Computed values

According to transition-state theory on optB88-vdW//r²SCAN+rVV10, the reaction pyrrole → NC4H4* + H* (by N-H scission) on bare Cu(111) surface (0.88 nm² cell, gas at 10 Pa) (remark: r2SCAN+rVV10 missed its lab check on sticking probabilities) has an Arrhenius parameter E$_a$ for the rate constant from the adsorbed state at 250 °C of 1.12 eV, a log10 of the forward rate constant from the adsorbed state (s⁻¹) at 250 °C of 1.8, a log10(k$_{rev}$/s⁻¹) at 250 °C of 5.1 and a log10 of the reaction probability at 250 °C of -8.3. At the harmonic transition-state theory on RPBE//rev-vdW-DF2 level, the step c-[CH$_2$CH$_2$CH$_2$CHCHCH](ad) → chd(ad) + H(ad) on the (211) facet of Ir (chd: 1,3-cyclohexadiene) shows a base-10 logarithm of the forward reaction rate constant in s⁻¹ at 200 °C of 7.9, a base-10 logarithm of the forward reaction rate constant in s⁻¹ at 300 °C of 8.8, a base-10 logarithm of the forward reaction rate constant in s⁻¹ at 400 °C of 9.4 and a log10 k$_b$ (s⁻¹ per site, unit coverages) at 300 °C of 4.2. According to r²SCAN+rVV10, P/graphene (single adatom) (remark: this method missed its lab check on barriers; functionals disagree on its spin) has a surface migration energy by the hopping mechanism, easiest direction of 0.002 eV. According to PBEsol (partly with r²SCAN force constants) + T-matrix and Boltzmann transport, Mg on Ga's site in zinc-blende GaSb (F-43m) (charge -1, no free-carrier scattering, 1e20 defects/cm³) (remark: the same calculation in r2SCAN missed its lab check on dopants that give free carriers; the defect's scattering is probably a little low; the host's gap nearly or wholly closes in this functional) has an average phonon-defect scattering rate at 0.5 THz of 0.12 ns⁻¹, an average phonon-defect scattering rate at 1 THz of 4.7 ns⁻¹, an average phonon-defect scattering rate at 1.5 THz of 50 ns⁻¹, an average phonon-defect scattering rate at 2 THz of 27 ns⁻¹ and an average phonon-defect scattering rate at 3 THz of 4.7 ns⁻¹.